Calculated properties

V14Cd3C7 (P-3m1, No. 164) was studied in r2SCAN, where its calculated bandgap energy equals 0.00 eV.
LuSeCl (Pmmn) was studied in DD-RSH-CAM with spin-orbit coupling, where its calculated energy by which the lowest direct gap exceeds the band gap with the DD-RSH-CAM functional equals 0.09 eV.
Within r2SCAN, Ti3WN6 (Ia-3) is found to have a mean atomic volume of 10.6 A^3/atom.
Ta3W2AuSb (Cmmm, No. 65) was studied in r2SCAN, where its mean atomic volume equals 19.5 A^3/atom.
Within HSE06, CmHf6N9 (R-3, No. 148) is found to have a calculated band gap with SOC of 2.53 eV.
CuHg3Br7 (R-3) was studied in r2SCAN+rVV10, where its rigidity modulus equals 5 GPa and its E-modulus equals 15 GPa.
Zr4N5 (R-3m, No. 166) was studied in r2SCAN, where its bulk modulus equals 222 GPa.
Within r2SCAN, Fe2AlB2 (P4/mbm, No. 127) is found to have a mass per unit volume of 6.05 g/cm³, an energy above the convex hull of competing phases of 23 meV/atom, a cohesive energy (E_coh) of 5.36 eV atom⁻¹ and a density of states at the Fermi energy of 0.10 per eV per atom.